At the rigid-ion Morse (force field) level, BaSrSnO₄ (space group Cmcm) shows a cell volume per atom of 15.7 A^3/atom.